magnesite (MgCO3) [R-3c], +1% biaxial strain in the (0001) plane by GGA-PBE -> unit-cell edge length a 4.732 Å, c-axis length 15.06 Å, D_calc 2.875 g/cm^3, mean distance to the closest neighbouring atom 1.467 Å, d_min(C–first shell) 1.299 Å, distance from carbon to the furthest atom in its first coordination sphere 1.299 Å; vs experimental value: unstrained MgCO3 (calcite type, R-3c): density = 3.009 g/cm³ (298 K, X-ray density); unstrained MgCO3 (magnesite, R-3c): a = 4.633, c = 15.016 Å (synthetic)